DFT results

Crystal	Symmetry	Case	Functional	Remark	c-axis resistivity–mean free path product [10⁻¹⁶ Ω m²]
tetragonal intermetallic Ti5Zn	P4/mmm, No. 123	-	r2SCAN	-	17.16
YAu2AgGa2	P-3m1	-	r2SCAN	-	11.86
tetragonal LaRu2GeP	I4mm, No. 107	-	r2SCAN	-	10.46
trigonal AgSb2 (silver antimonide)	P-3m1, No. 164	-	PBEsol	-	11.35
rhombohedral intermetallic ZnNi	R-3m, No. 166	-	PBEsol	-	5.950
hexagonal La2ZnAgGe2 (lanthanum zinc silver germanide)	P-6m2, No. 187	-	r2SCAN	-	35.99
tetragonal intermetallic Mg2Sc3Ag	P4/mmm, No. 123	-	r2SCAN	-	16.27
Ba4CuZn	P4/mmm	on the lattice of Ba4AgZn	r2SCAN	-	27.34
tetragonal Si3C	P-4m2, No. 115	-0.8% (001) biaxial strain	r2SCAN	doubtful	121.6
tetragonal BaIr2BAs	I4mm, No. 107	-	r2SCAN	-	29.76
tetragonal intermetallic ZnScZr2	P4mm, No. 99	-	PBEsol	doubtful: two programs disagree under PBEsol	42.84
trigonal Zn2InSb2 (zinc indium antimonide)	P-3m1, No. 164	-	r2SCAN	-	24.27